First-principles data

An In atom (with a share of the trapped electrons; neighbours O at 2.15, 2.15 and 2.22 Å; nearest metal Zn at 2.67 Å; 3.53 Å from the defect) at interstitial H (charge -1; as a hydroxyl; nearest metals Zn at 2.4 Å, In at 2.5 Å, Zn at 2.5 Å, Zn at 2.9 Å and Ga at 3.1 Å) in a-InGaZnO4 at a low density of 4.75 g/cm³ was studied in LAK on r2SCAN geometries (remark: such values missed their lab check, which had only other elements; a learned potential made the glass; metals trap two of the electrons, and in HSE06 such forms are almost never as stable as charge +1), where its quadrupole coupling C_Q of ¹¹⁵In equals -297 MHz and its field-gradient asymmetry η equals 0.54.